Simulation summary

formula	system	theory	remark	bond dissociation enthalpy (BDE) at 298 K [kJ/mol]
the gas-phase reaction Ru(C6H6)(dmbd) → Ru(C6H6) + dmbd	dmbd: 2,3-dimethylbutadiene	CCSD(T)//PBE0-D3(BJ)	not checked against measurements	376.8
gas-phase reaction Mg(NEt2)2 → Mg(NEt2) + NEt2	-	CCSD(T)//PBE0-D3(BJ)	not checked against measurements	306.4